According to HISS, missing O atom with S added, near the boundary of amorphous Al$_2$O$_3$ on amorphous InGaZnO$_4$ (in the amorphous InGaZnO$_4$, 2.4 Å away from interface 1) (remark: one site in one model; a nearby site is lower; a lower state of another sort isn't counted; a lower structure may be missing; includes a wider rearrangement of the stack; not checked against measurements) has a passivation reaction energy (negative if exothermic) exchanging atoms with orthorhombic S8 (Fermi level at mid-gap of amorphous InGaZnO4) of -1.35 eV and a ΔE for passivation by H$_2$S with H$_2$ released, negative if exothermic, E$_F$ at mid-gap of a-InGaZnO$_4$ of -0.85 eV.
According to DFT (r2SCAN), S-decorated O vacancy near the interface of amorphous SiO$_2$ on amorphous InGaZnO$_4$ (interface model 2) (in the amorphous SiO$_2$, 1.7 Å away from interface 1) (remark: one site in one model; includes a wider rearrangement of the stack; not checked against measurements) has a passivation reaction energy (negative if exothermic) exchanging atoms with orthorhombic S8 (Fermi level at mid-gap of amorphous InGaZnO4) of -1.27 eV and a ΔE for passivation by H$_2$S with H$_2$ released, negative if exothermic, E$_F$ at mid-gap of a-InGaZnO$_4$ of -0.98 eV.
According to HISS, V_O + S near the interface of a-Al$_2$O$_3$ on bixbyite In$_2$O$_3$(001) (0.0 Å past interface 1 into the bixbyite In$_2$O$_3$) (remark: one site in one model; not checked against measurements) has a passivation reaction energy (negative if exothermic) exchanging atoms with orthorhombic S8 (Fermi level at mid-gap of bixbyite In2O3) of -0.22 eV and a passivation reaction energy (negative if exothermic) from H2S, releasing H2 (Fermi level at mid-gap of bixbyite In2O3) of 0.27 eV.
At the hybrid DFT (HSE06) level, missing O atom with S added, near the boundary of amorphous Al$_2$O$_3$ on amorphous InGa$_3$Zn$_2$O$_8$ (in the amorphous Al$_2$O$_3$, 0.7 Å away from interface 1) (remark: one site in one model; a lower structure may be missing; includes a wider rearrangement of the stack; an unsure charge correction; its depth differs with its charge; not checked against measurements) shows a passivation reaction energy (negative if exothermic) exchanging atoms with orthorhombic S8 (Fermi level at mid-gap of amorphous InGa3Zn2O8) of -0.19 eV and a ΔE for passivation by H$_2$S with H$_2$ released, negative if exothermic, E$_F$ at mid-gap of a-InGa$_3$Zn$_2$O$_8$ of 0.24 eV.
According to hybrid DFT (HSE06), a Si dangling bond (backed by three Si, a model of the Pb1 centre) with added S near the interface of SiO2 on Si(001) (0.7 Å into the Si from interface 2) (remark: one site in one model; the site was built around H, so may be tight; a lower structure may be missing; the passivant also bonds to other atoms; not checked against measurements) has a passivation reaction energy (negative if exothermic) exchanging atoms with orthorhombic S8 (Fermi level at mid-gap of Si) of -0.40 eV and a passivation reaction energy (negative if exothermic) from H2S, releasing H2 (Fermi level at mid-gap of Si) of 0.03 eV.